DFT results

* Nb3Ge2 (P4/mbm), neutral Nb vacancy (4-fold site), 30-atom cell: HSE density of states within about 0.4 eV of the Fermi energy 0.371 states/eV per atom
* Zr-Ag-Zn compound ZrAgZn2 (P4/mmm): HSE density of states within about 0.4 eV of the Fermi energy 0.449 states/eV per atom
* scandium hafnium antimonide (ScHfSb) (P4/nmm), W_Sc center, 1 in every 8 substituted: r²SCAN density of states within about 0.4 eV of the Fermi energy 0.726 states/eV per atom
* Sc2FeIr5B2 (P4/mbm), C substituting for B, 1 in 8: GGA-PBEsol density of states within about 0.4 eV of the Fermi energy 0.437 states/eV per atom, spin polarization P close to the Fermi level -14.97 %, total spin magnetic moment of the cell 16.96 μ_B, max. atomic spin moment ms 3.103 μ_B
* Rh3Sn4 (R-3m), Ag substituting for Rh (next to 2 Rh and 6 Sn), 1 in 12: r²SCAN density of states within about 0.4 eV of the Fermi energy 0.392 states/eV per atom
* WIr3 (Pm-3m), Mo substituting for W, 1 in 8: vdW-DF2 density of states within about 0.4 eV of the Fermi energy 0.817 states/eV per atom
* Sr3Ta2O7 (I4/mmm), V substituting for Ta, 1 in 4: GGA-PBEsol density of states within about 0.4 eV of the Fermi energy 0.206 states/eV per atom, spin polarization P close to the Fermi level 3.16 %, total spin magnetic moment of the cell 2.332 μ_B, max. atomic spin moment ms 1.602 μ_B
* Pt-Ag-In compound Pt6AgIn (P4/mmm), Ni_Ag center, 1 in every 4 substituted: GGA-PBEsol density of states within about 0.4 eV of the Fermi energy 0.891 states/eV per atom